Computed values

formula, space group, system, theory, e²qQ/h for ⁶⁹Ga [MHz], integrated spin magnetization in the atom's Voronoi volume [electrons]
gallium nitride, -, "defect pair of a Li substitutional on Ga and a S substitutional on N, charge +1, spin 1, about Cs symmetry, nucleus: Ga with 3 N at 1.91 to 1.93 Å and 1 S at 2.29 Å, 4.87 Å from the atom with the most spin", r2SCAN on HSE06 geometries, 34.8, 0.004
beta-Ga2O3, C2/m, "Al on Ga's site next to Li on Ga's site, charge -1, spin 1/2, on the Ga site with 4 O at a mean 1.84 Å and the Ga site with 6 O at a mean 2.00 Å, about C1 symmetry, nucleus: Ga with 6 O at 1.92 to 2.09 Å, 2.01 Å from the atom with the most spin", PBEsol on HSE06 geometries, 10.6, -0.005